Computed values

crystal	symmetry	case	functional	result
monoclinic HfO2	P2_1/c	-	hybrid DFT (HSE06)	distance from Hf to O (the 5th nearest O) 2.15 Å; stretching force constant between Hf and O (the 5th nearest O) 3.6 eV/Å²; distance from Hf to O (the 6th nearest O) 2.22 Å; stretching force constant between Hf and O (the 6th nearest O) -0.2 eV/Å²; distance from Hf to O (the 7th nearest O) 2.23 Å; stretching force constant between Hf and O (the 7th nearest O) 1.0 eV/Å²
β-Ga2O3	C2/m	Hf on Ga's site, octahedral Ga site, charge +1	DFT (r2SCAN)	distance from Hf to O (the 5th to 6th nearest O) 2.14 Å; stretching force constant between Hf and O (the 5th to 6th nearest O) 4.1 eV/Å²